Computed values

Calculations on C on Ga's site next to Mn on Ga's site in wurtzite GaN in P63mc with DFT (r2SCAN) yield a binding energy of the complex (C_{Ga}^{+1} + Mn_{Ga}^{+2} ⇌ (C_{Ga}–Mn_{Ga})^{+3}, positive means attraction) of 0.24 eV, a binding energy of the complex (C_{Ga}^{+1} + Mn_{Ga}^{+1} ⇌ (C_{Ga}–Mn_{Ga})^{+2}, positive means attraction) of 0.19 eV, a binding energy of the complex (C_{Ga}^{+1} + Mn_{Ga}^{0} ⇌ (C_{Ga}–Mn_{Ga})^{+1}, positive means attraction) of 0.38 eV and a binding energy of the complex (C_{Ga}^{+1} + Mn_{Ga}^{-1} ⇌ (C_{Ga}–Mn_{Ga})^{0}, positive means attraction) of 0.87 eV.
Calculations on Al on Zr's site next to Sr on Hf's site in HfZrO4 in Pc (an ordered alloy) with DFT (r2SCAN) yield a binding energy of the complex (Al_{Zr}^{-1} + Sr_{Hf}^{-2} ⇌ (Al_{Zr}–Sr_{Hf})^{-3}, positive means attraction) of -0.02 eV.
Calculations on the (Sc_{Hf}–F_{O}) defect complex in baddeleyite-type hafnium oxide with hybrid DFT (HSE06) yield a binding energy of the complex (Fermi energy at mid-gap, positive means attraction) of 0.54 eV, a binding energy of the complex (Fermi energy at the conduction band edge, positive means attraction) of 0.36 eV and a binding energy of the complex (neutral pair from neutral constituents, positive means attraction) of 5.51 eV.
Calculations on the (Zr_{Si}–Al_{Si}) defect complex in alpha-quartz silica in No. 154 with PBE0 yield a binding energy of the complex (Al_{Si}^{0} + Zr_{Si}^{0} ⇌ (Al_{Si}–Zr_{Si})^{0}, positive means attraction) of 0.16 eV and a binding energy of the complex (Al_{Si}^{-1} + Zr_{Si}^{0} ⇌ (Al_{Si}–Zr_{Si})^{-1}, positive means attraction) of -0.14 eV.
Calculations on the (Zn_{In}–Al_{In}) defect complex in cubic indium oxide with hybrid DFT (HSE06) (remark: the host may rearrange around Al_In–Zn_In(+1); the host may rearrange around Zn_In(+1)) yield a binding energy of the complex (Fermi level at the host's own trapped hole's level, positive means attraction) of 0.04 eV.
With hybrid DFT (HSE06), we obtain for the (Va_{Ga}–N_{As}) defect complex in cubic gallium arsenide (remark: v_Ga can rearrange into a lower defect) a binding energy of the complex (N_{As}^{0} + Va_{Ga}^{-1} ⇌ (N_{As}–Va_{Ga})^{-1}, positive means attraction) of 0.44 eV, a binding energy of the complex (N_{As}^{0} + Va_{Ga}^{-2} ⇌ (N_{As}–Va_{Ga})^{-2}, positive means attraction) of 0.45 eV and a binding energy of the complex (N_{As}^{0} + Va_{Ga}^{-3} ⇌ (N_{As}–Va_{Ga})^{-3}, positive means attraction) of 0.50 eV.
With hybrid DFT (HSE06), we obtain for the (H_{i}–Na_{Zn}) defect complex in wurtzite zinc oxide in No. 186 (remark: a level of Na_Zn may be missing) a binding energy of the complex (Na_{Zn}^{-1} + H_{i}^{+1} ⇌ (Na_{Zn}–H_{i})^{0}, positive means attraction) of 0.98 eV.
Calculations on Al on Ga's site next to C on O's site in β-Ga2O3 in C2/m with hybrid DFT (HSE06) (remark: Al_Ga–C_O(+4) has rearranged away from the named sites) yield a binding energy of the complex (Fermi energy at mid-gap, positive means attraction) of -0.18 eV.
Calculations on the (H_{i}–Al_{Zr}) defect complex in baddeleyite (zirconia) with hybrid DFT (HSE06) (remark: the host may rearrange around Al_Zr–H_i(+2); the host may rearrange around Al_Zr(+1)) yield a binding energy of the complex (Al_{Zr}^{+1} + H_{i}^{+1} ⇌ (Al_{Zr}–H_{i})^{+2}, positive means attraction) of 0.09 eV.
With hybrid DFT (HSE06), we obtain for the (Si_{N}–O_{N}) defect complex in β-silicon nitride (remark: some electrons of O_N–Si_N(-4) may be the host's own; O_N–Si_N(-4) may not be converged; the host may rearrange around O_N(-3); some electrons of O_N(-3) may be the host's own) a binding energy of the complex (O_{N}^{-3} + Si_{N}^{-1} ⇌ (O_{N}–Si_{N})^{-4}, positive means attraction) of 0.10 eV.
Calculations on the (O_{i}–Li_{i}) defect complex in diamond cubic silicon in No. 227 with DFT (r2SCAN) yield a binding energy of the complex (Li_{i}^{+1} + O_{i}^{0} ⇌ (Li_{i}–O_{i})^{+1}, positive means attraction) of 0.40 eV.
Calculations on the (Sn_{Ga}–Sn_{Ga}) defect complex in InGaZnO4 (IGZO) in No. 10 (modeled as an ordered alloy) with hybrid DFT (HSE06) yield a binding energy of the complex (Fermi energy at the valence band edge, positive means attraction) of -0.44 eV, a binding energy of the complex (Fermi energy at mid-gap, positive means attraction) of -0.44 eV, a binding energy of the complex (Fermi energy at the conduction band edge, positive means attraction) of -0.44 eV and a binding energy of the complex (neutral pair from neutral constituents, positive means attraction) of -0.44 eV.
Calculations on the (H_{i}–P_{Ge}) defect complex in zinc-blende SiGe (modeled as an ordered alloy) with hybrid DFT (HSE06) yield a binding energy of the complex (Fermi energy at the valence band edge, positive means attraction) of -0.14 eV, a binding energy of the complex (Fermi energy at mid-gap, positive means attraction) of 0.85 eV, a binding energy of the complex (Fermi energy at the conduction band edge, positive means attraction) of 0.85 eV and a binding energy of the complex (neutral pair from neutral constituents, positive means attraction) of 1.76 eV.
Calculations on the (Va_{Si}–P_{Si}) defect complex in β-silicon carbide with hybrid DFT (HSE06) (remark: P_Si–v_Si can rearrange into a lower defect; v_Si can rearrange into a lower defect) yield a binding energy of the complex (Fermi energy at mid-gap, positive means attraction) of 0.32 eV, a binding energy of the complex (Fermi energy at the conduction band edge, positive means attraction) of 0.90 eV and a binding energy of the complex (neutral pair from neutral constituents, positive means attraction) of 1.43 eV.